Simulation summary

Compound & Case & Functional & Remark & Transition-state energy relative to the separated reactants [eV] & Transition-state energy relative to the adsorbed state [eV] & Change in transition-state energy on inhibition, inhibited minus uninhibited, most favourable site on each surface [eV] & Final-state energy with products adsorbed, relative to reactants at infinite separation [eV] & E(separated products) − E(separated reactants) [eV] \\
\hline
amorphous Al2O3 with 7.2 OH per nm² & reaction O-H* + HfCl4 → O-HfCl3* + HCl at a full inhibitor layer of ethanol (bound by EtOH + OH* → C2H5O* + H2O; 5.4 per nm²), less one molecule per cell,, 1.11 nm² cell & rev-vdW-DF2//r²SCAN+rVV10 & not checked against measurements; one patch of a glass that a learned potential made; the slab has a lower form & -0.29 & 0.98 & 1.04 & -0.37 & -0.59 \\